tetragonal Ta₅WAs₂ (space group P4/mmm), no spin / r2SCAN / density: 15.18 g/cm^3 / atomization energy per atom: 6.83 eV/atom / total DOS at the Fermi energy: 0.59 per eV per atom
tetragonal TlGdW₂O₈ (space group I4̄) / r2SCAN / density: 8.14 g/cm^3 / ΔE vs. competing phases: 95 meV atom⁻¹ / atomization energy per atom: 6.19 eV/atom
Al23VTe14S22 (space group P1), (010) surface / r2SCAN / r2SCAN-calculated energy of nondissociative adsorption of NH₃: -1.92 eV
Dy12Ti2Si10O41 (space group C2/m) / r2SCAN / density: 5.69 g/cm^3 / ΔE vs. competing phases: 41 meV atom⁻¹